Computed values

| crystal | symmetry | method | static dielectric constant |
|---|---|---|---|
| AgGeF5 | C2/c | r²SCAN | 5.8 |
| ZnAg₂SiS₄ | Pmn2₁, no. 31 | r²SCAN | 8.5 |